Calculated properties

gas-phase dissociative electron attachment e⁻ + SiMeF3 → SiMeF2 + F⁻ by ωB97M-V//ωB97X-D3(BJ) (remark: not checked against measurements) → thermochemical threshold energy at 0 K 3.74 eV
H-terminated Si(100)-(2×1), one H per surface dimer atom, reaction Si-H* + Hacac → Si-acac* + H2 (Hacac = acetylacetone (enol)), surface cell area 1.18 nm² by r2SCAN+rVV10 (remark: not checked against measurements) → reaction energy (from the separated reactants to the adsorbed products) -0.45 eV, reaction energy (from the separated reactants to the separated products) -0.38 eV, desorption energy of the gaseous product 0.07 eV
(11$\bar{2}$0) slab in vacuum with 10 cation layers cleaved from bulk wurtzite GaN (space group P6_3mc), H$_2$O coverage of 3 per 29 Å² on each side by r2SCAN+rVV10 (remark: not checked against measurements; some molecules are loosely bound and turn easily; sensitive to the arrangement of H) → mean bond length of NH bound to 3 cations (at the face with the lower vacuum level) 1.94 Å, mean Bader charge of NH bound to 3 cations (at the face with the lower vacuum level) -1.04 e, mean Bader charge of NH3 bound to no cations (at the face with the lower vacuum level) 0.04 e, mean bond length of O bound to 3 cations (at the face with the lower vacuum level) 1.89 Å, mean Bader charge of O bound to 3 cations (at the face with the lower vacuum level) -1.31 e, mean bond length of OH bound to 1 cation (at the face with the lower vacuum level) 1.81 Å
amorphous gallium-zinc oxide (1:2 Ga:Zn), Ga atom (bonded to 4 O; 3.95 Å from the defect) at interstitial H (charge +1; as a hydroxyl; nearest metals Ga at 2.4 Å, Zn at 2.5 Å, Zn at 2.5 Å, Zn at 2.6 Å and Zn at 2.8 Å) by r²SCAN (remark: such values missed their lab check; a learned potential made the glass; includes a lasting rearrangement of the glass) → quadrupole coupling C_Q of ⁷¹Ga 25.2 MHz, field-gradient asymmetry η 0.78
SiH3(NiPr2) adsorbed on Ru(0001), with a quarter layer of O in hcp hollows (2×2), coverage 0.99 per nm², intact by r2SCAN+rVV10 (remark: not checked against measurements; at best metastable, as a reacted form is lower in r2SCAN+rVV10) → adsorption energy (negative if bound) -1.59 eV
4H-SiC, Y substituting for Si, site 2a, first coordination shell 4 × C, average site–C distance 1.88 Å by r2SCAN with HSE06 band edges (remark: this method missed its lab check) → highest stable charge 1 e, lowest stable charge -1 e
gas-phase dissociative ionization e⁻ + SiCl3(NEt2) → SiCl3 + NEt2⁺ (rearranged) + 2 e⁻ by ωB97M-V//ωB97X-D3(BJ) (remark: not checked against measurements) → thermochemical threshold energy at 0 K 9.31 eV
polar orthorhombic (Pca21) HfO2 with Si on 6.25% of the cation sites, (001) film at 0% biaxial strain, one quasi-random Hf30Si2O64 cell, lowest unconstrained path found for polarization reversal in 32 formula units by r²SCAN (remark: not checked against measurements; the path passes a structure below both polar states) → switching barrier 6.9 meV per formula unit